Simulation summary

Task: estimate the HSE06 ΔSCF on r²SCAN+rVV10 geometries result for an O atom (in O3; bonded to O, and to Si of the surface) of reacted O3 (turned into CH3O3 (with CH3 from the slab, on Si)) on α-cristobalite SiO2(101) surface with 4.9 Si-CH3 groups per nm² (surface coverage 0.61 nm⁻²) (remark: not checked against measurements; other products may be lower; less sure, as electrons probably drifted into a level that the hole pulls down).
Answer: ΔBE(O 1s) vs. O bonded to O in O3(g) -3.74 eV

Task: estimate the r²SCAN+rVV10 result for Hf(OMe)4 adsorbed on bare Ru(0001) (coverage 0.99 per nm², intact) (remark: this method missed its lab check; counts from the monomer, though the vapour can be largely dimers).
Answer: electronic adsorption energy ΔE_ads, exothermic negative -2.93 eV

Q: What does rev-vdW-DF2 give for free-standing 2H-WSe2 monolayer containing Re_W beside V_Se (remark: such values missed their lab check)?
A: The (+1/0) thermodynamic transition level above the valence band edge is 0.30 eV, the (+1/0) thermodynamic transition level below the conduction band edge is 1.30 eV, the (+1/0) charge transition level relative to the vacuum level is -5.02 eV, the (0/-1) thermodynamic transition level above the valence band edge is 1.27 eV, the (0/-1) thermodynamic transition level below the conduction band edge is 0.33 eV and the (0/-1) charge transition level relative to the vacuum level is -4.04 eV.

Q: What does DFT-HSE06 give for a Li-for-Zr substitution in tetragonal O2Zr (remark: the host's gap may be too narrow)?
A: The (+2/-1) thermodynamic transition level above the valence band edge is 1.33 eV, the (+2/-1) thermodynamic transition level below the conduction band edge is 4.40 eV, the (-1/-3) thermodynamic transition level above the valence band edge is 1.82 eV and the (-1/-3) thermodynamic transition level below the conduction band edge is 3.92 eV.

Q: What does transition-state theory on optB88-vdW//r²SCAN+rVV10 give for the reaction C5H9O2* + H* → tBuCOOH at a full inhibitor layer of pivalic acid (bound by tBuCOOH + NH2* → C5H9O2* + NH3; 3.4 per nm²) on NH2/NH-terminated amorphous Si3N4 (4.3 NH2/nm², 4.3 NH/nm²) (cell footprint 1.16 nm²) (remark: r2SCAN+rVV10 missed its lab check on layers' densities and losses; its edge-sharing tetrahedra may be unusually reactive; one patch of a glass that a learned potential made; the slab has a lower form)?
A: The kB T² d ln k_des/dT for the gaseous product at 250 °C is 2.21 eV and the base-10 logarithm of the product desorption rate constant in s⁻¹ at 250 °C is -1.8.

Q: What does DFT-r2SCAN give for a Ga atom (bonded to 4 O; 3.89 Å from the defect) (the lower in shift of 2 such) at an O vacancy holding two H (charge 0; as two H on metals; the missing O was bonded to 4 In; nearest metals In at 1.9 Å, In at 2.2 Å, In at 2.4 Å, In at 2.4 Å and Ga at 3.4 Å) in a-InGaZnO (In:Ga:Zn = 3:1:2) (remark: not checked against measurements; a learned potential made the glass; with the core hole its sign may differ)?
A: The Ga 1s BE shift (initial state only) vs. mean Ga BE of the defect-free film is -0.28 eV and the initial-state Ga 1s core-level shift (CLS) from the same atom's binding energy in the pristine structure is -0.36 eV.

Q: What does rev-vdW-DF2 give for subsurface H_i in Rh(111) (8 H* per cell, areal density 14.2 nm⁻², weakest-binding one moved to its minimum-energy site 2.15–4.3 Å under the surface, other H* staying adsorbed)?
A: The perpendicular height of hydrogen measured from the outermost atoms of the clean surface is -3.27 Å, the shortest H–Rh distance is 1.91 Å, the nearest-neighbor H–H distance between this atom and the rest of the layer is 4.58 Å and the partial charge on H from Bader analysis is -0.06 e.

Q: What does CCSD(T)//ωB97X-D3(BJ) give for the gas-phase dissociation ZnEt(NHMe) → Zn(NHMe) + C2H5 (remark: not checked against measurements)?
A: The bond strength (BDE, 0 K) is 3.13 eV.

Q: What does DFT-r2SCAN give for an Al-for-Ga substitution in GaInO4Zn [R3m] (ordered model, charge q = 0)?
A: The d(Al–O) for the 3 closest O atoms is 1.84 Å, the radial force constant kr between Al and each of its 3 nearest O neighbours is 7.5 eV/Å², the Al–O distance (4th nearest O atom) is 1.90 Å, the Al–O stretching force constant for the 4th nearest O atom is 4.1 eV/Å², the Al–O distance (5th nearest O atom) is 1.92 Å and the Al–O stretching force constant for the 5th nearest O atom is 3.8 eV/Å².

Task: estimate the r²SCAN+rVV10 result for hexafluoroacetylacetone (enol) adsorbed on Si(100)-(2×1), with one H on each dimer atom (intact molecule, surface coverage 0.85 nm^-2) (remark: at best metastable, as a reacted form is lower in r2SCAN+rVV10).
Answer: closest nonbonded contact between adsorbate O and surface H 2.67 Å

Q: What does DFT-HSE06 give for a P-for-Si substitution paired with a C vacancy defect in 4H-CSi (4H polytype, charge +2, spin 1/2, on the quasi-cubic site of C and the quasi-cubic site of Si, about C3v symmetry, nucleus: Si with 4 C at 1.87 to 1.93 Å, 3.05 Å from the atom with the most spin, mean of 3 alike)?
A: The site spin magnetisation (Voronoi-cell integration) is 0.019 electrons, the l = 0 projected spin population in the atom's PAW sphere is 0.003 electrons, the atomic p spin population ρp (PAW sphere) is 0.010 electrons and the Nd↑ − Nd↓ in the atom's PAW sphere is 0.002 electrons.

Task: estimate the harmonic transition-state theory on rev-vdW-DF2 result for the reaction HI* → H* + I* on Al/Ni-terminated NiAl(110) precovered with 4.3 I per nm² (0.94 nm² of surface per periodic cell) (remark: this method missed its lab check on clean surfaces' barriers).
Answer: log₁₀ of the forward rate constant kf (s⁻¹) at 200 °C 13.0, log₁₀ of the forward rate constant kf (s⁻¹) at 300 °C 12.9, log₁₀ of the forward rate constant kf (s⁻¹) at 400 °C 12.8 and lg(k_rev/s⁻¹) at 300 °C, site-normalised, unit coverages 4.6

Q: What does r²SCAN-D4//ωB97X-D3(BJ) give for the gas-phase dissociative ionization e⁻ + RuH(CO)3 → RuH(CO)2 + CO⁺ + 2 e⁻ (remark: not checked against measurements)?
A: The thermochemical threshold at 0 K is 15.65 eV.

Task: estimate the PBEsol + Boltzmann transport result for L1₂-ordered AgPt3 (remark: the same calculation in r2SCAN missed its lab check).
Answer: intrinsic (phonon-limited) resistivity ρ at 295 K 7.57 micro-ohm cm, intrinsic (phonon-limited) resistivity ρ at 373 K 9.51 micro-ohm cm and intrinsic (phonon-limited) resistivity ρ at 673 K 16.6 micro-ohm cm

Q: What does HSE06 ΔSCF on r²SCAN+rVV10 geometries give for a surface Al atom (bonded to 3 N, and to F of the adsorbate; 0.1 Å above the adsorbate-free surface's top heavy atom; Al-N 1.84 to 1.92 Å, Al-adsorbate F 1.68 Å) beside reacted SF6 (split into F3S (on N) and 3 × F (on Al)) on clean AlN(10-10) slab (surface coverage 1.08 nm⁻²) (remark: its lab check passed, but had no case like this; other products may be lower)?
A: The Al 2p3/2 BE shift from the substrate signal is 0.01 eV.

Q: What does DFT-PBEsol give for B-doped wurtzite GaN with B on 6.25% of cation sites (zero stress, one Ga45B3N48 special quasirandom structure (SQS)) (remark: the same calculation in HSE06 missed its lab check)?
A: The calculated energy band gap (counting any defect levels) is 2.05 eV.